Calculated properties

## ScFe2Si2 (Pbcm), at 600 K
r2SCAN results
median free path ℓ of the phonons that carry heat: 19 nm
median group velocity of heat-carrying phonons: 4.0 km/s
median heat-carrier lifetime: 4.2 ps

## BaMgB2O5 (P21/c), at 600 K
r2SCAN results
a-axis lattice thermal conductivity: 0.81 W m-1 K-1
b-axis lattice thermal conductivity: 1.5 W m-1 K-1
lattice thermal conductivity along the c axis: 1.2 W m-1 K-1

## Mn$_{2}$HPO$_{3}$F$_{2}$ (#62), at 300 K
r2SCAN+U results
lattice thermal conductivity: 3.4 W m-1 K-1
κ$_{lat}$ without phonon-isotope scattering: 3.4 W m-1 K-1
lattice thermal conductivity κ$_{L}$ for 100 nm grains: 2.6 W m-1 K-1
lattice contribution to the thermal diffusivity: 1.4 mm²/s
volumetric specific heat at constant volume: 2.44 MJ/(m³ K)
heat-capacity-weighted relative anharmonic linewidth (% of phonon frequency): 2.4

## V3Te4 (C2/m), Te 3d core level, reference: NiTe2, in space group 164
r2SCAN results
E$_{B}$ referred to the Fermi level: 572.30 eV
core-level shift: -0.32 eV
initial-state shift: -0.81 eV
final-state part of the XPS binding energy shift: 0.48 eV